Computed values

rev-vdW-DF2 run on Pb2ZnF6 [Immm] finished: formation energy = -2.37 eV/atom
PBE+D3(BJ) run on In2B4Sb3P3 [Amm2] finished: formation energy = 0.31 eV/atom
PET-OMAD-S (machine-learned potential) run on W3Mo5N8 [C2/m] (remark: doubtful: the cells may differ in a second way, such as a distortion that only some of them made, so their differences needn't come from the stated change) finished: formation energy = -0.54 eV/atom
LDA run on PtPdGeSi [P2_1/m] (remark: doubtful: it includes the strain energy of another functional's geometry) finished: formation energy = -0.57 eV/atom